When La5Pt (space group Cm) is calculated with r²SCAN (remark: elastically unstable), the elastic constant (C46) is -10.3 GPa.
We ran r2SCAN + SOC on baddeleyite-type NbON and found that its valence spin splitting is 0.00 meV, its valence spin splitting coefficient α is 0.00 eV Å, its conduction spin splitting is 0.00 meV and its conduction spin splitting coefficient α is 0.00 eV Å.
When Rb4P2S6 (space group P21/c) is calculated with r2SCAN+rVV10, the formation energy is -1.13 eV/atom.
We ran r²SCAN on ScZr2Ga9 (space group P4/mmm) and found that its states at the Fermi level per eV per atom of its element (Sc 3d) is 0.32, its states at the Fermi level per eV per atom of its element (Zr 4d) is 0.41, its states at the Fermi level per eV per atom of its element (Ga 4s) is 0.087 and its states at the Fermi level per eV per atom of its element (Ga 4p) is 0.16.
We ran r²SCAN on Y2CuP2O (space group C2/m) and found that its computed band gap is 0.09 eV.
We ran r²SCAN on Cu6GeTaS8 (space group P63mc) and found that its quadrupole coupling size (Ta) is 89.2 MHz and its highest NQR line (Ta) is 19.1 MHz.
We ran r²SCAN on CaCu9Ag2 (space group R-3m) and found that its electrons per atom (filled shells, Cu 3d) is 9.8, its band centre from the Fermi level (filled shells, Cu 3d) is -3.01 eV, its electrons per atom (filled shells, Ag 4d) is 9.9 and its band centre from the Fermi level (filled shells, Ag 4d) is -4.83 eV.
When LaPd9Sn2 (space group P4/mmm) is calculated with r²SCAN, the states at the Fermi level is 0.19 per eV per atom.
When Sn6TeSe5 (space group C2/m) is calculated with r2SCAN+rVV10, the reflectance (450 nm) is 66 %, the reflectance (550 nm) is 67 %, the reflectance (633 nm) is 63 % and the reflectance (650 nm) is 62 %.
We ran r²SCAN on CaOsSi (space group P4/nmm) and found that its wavelength (dip in reflectance) is 580 nm and its reflectance (dip in reflectance) is 31 %.
When σ-Ni2P2O7 is calculated with r2SCAN+U, the field gradient Vzz (Ni) is 3.63 ×10²¹ V/m², the field gradient's asymmetry (Ni) is 0.49, the quadrupole coupling size (Ni) is 14.2 MHz, the highest NQR line (Ni) is 7.38 MHz, the field gradient Vzz (P) is 6.24 ×10²¹ V/m² and the field gradient's asymmetry (P) is 0.20.
When Sr4Pd3Cu (space group Pmm2) is calculated with r²SCAN (remark: metallic, and in good metals electrons carry most of the heat), the bulk over shear modulus is 2.00, the longitudinal sound speed is 3.44 km/s, the transverse sound speed is 1.88 km/s, the mean sound speed is 2.10 km/s, the Debye temperature is 207 K and the minimum lattice thermal conductivity is 0.44 W/(m K).
We ran r²SCAN on TiNF (space group P4/nmm) and found that its electron mass (in the ab plane) is 0.26 m_e.
We ran r²SCAN on SrAsO3 (space group P1) and found that its electron mass (at 9° from [10−1]) is 0.70 m_e, its electron mass (at 18° from [101]) is 1.3 m_e and its electron mass (at 14° from the normal to the ac plane) is 1.7 m_e.
We ran r2SCAN+U on Sr3FeSb2O9 (space group C2/m) and found that its formation energy is -2.39 eV/atom.
We ran r²SCAN on Gd3Co2Ge4 (space group C2/m) and found that its magnetic moment is 0.00 μB/atom.